DFT results

breakdown of Ti(NH3)I2 already adsorbed on N/Ti-terminated TiN(100) into TiI2* and NH3* by rev-vdW-DF2 (remark: this method missed its lab check) -> ETS − EIS, with the adsorbed reactant as initial state 0.16 eV
gaseous Al2(NEt2)2(tBu)2Cl2 in the saturated vapor over solid Al2(NEt2)2(tBu)2Cl2, molecular crystal, P-1, Z = 1 per primitive cell, hypothetical packing taken from the Ga analogue by rev-vdW-DF2 (remark: this method missed its lab check on differences between like compounds; melting and decomposition are ignored; this method overstates metal-organics' vapor pressures, on average over tenfold; this functional's sublimation energies depend on the pseudopotentials) -> mol. frac. at temp. where VP is 1 Torr 1